First-principles data

Formula; Space group; System; Functional; Density of states within about 0.4 eV of the Fermi level [states/eV per atom]
WAlO₄; No. 65; cadmium dopant on a tungsten site, site fraction 1/4; DFT (PBEsol); 0.007
Mg₃CuAl₃Ge₂; No. 157; -; HISS; 0.207